Formula, Symmetry, Functional, Remark, Result
La₄YSe₅, "I4/mmm, No. 139", GGA-PBEsol, -, DOS within ~0.4 eV of EF 0.574 states/eV per atom
Mg4Zn3NiO8, P3m1, rigid-ion Morse (force field), doubtful: the cell and its end members may not have kept one structure, mixing energy relative to MgZnO₂ and MgNiO₂ in the P3m1 structure 10.26 meV/atom
NiCuAg₅Zn, "Pmmm, No. 47", DFT-LDA, doubtful: it includes the strain energy of another functional's geometry, mixing energy relative to NiCu₆Zn and NiAg₆Zn in the P4/mmm structure 36.44 meV/atom
YScCu, "I4mm, No. 107", GGA-PBEsol, -, DOS within ~0.2 eV of EF 1.407 states/eV per atom; ⟨vF⟩ 1.872 10⁵ m/s; arithmetic mean of the Voigt and Reuss shear moduli 30.24 GPa; Young's modulus (Voigt–Reuss–Hill average) 78.52 GPa; elastic stiffness coefficient c11 95.26 GPa; elastic stiffness coefficient c12 53.59 GPa